Calculated properties

BiLa2N [P4/nmm] | r2SCAN+rVV10 | ρ 7.57 g cm⁻³
AgTiF5 [Immm] | DFT (r2SCAN) | ρ 3.77 g cm⁻³
NbTiSr2O6 [C2/m] | r2SCAN+U | ρ 5.46 g cm⁻³
SnSr2Sb2 [P4/mbm] | r2SCAN+rVV10 | ρ 5.53 g cm⁻³
tetragonal trirutile Ta2CrO6 | r2SCAN+U | ρ 8.30 g cm⁻³
Ni6La12Te [Im-3] | DFT (r2SCAN) | ρ 6.56 g cm⁻³
SnHfBiO6 [P42nm] | DFT (r2SCAN) | ρ 8.35 g cm⁻³
Ba2LaNbO6 [R-3] | DFT (r2SCAN) | ρ 6.18 g cm⁻³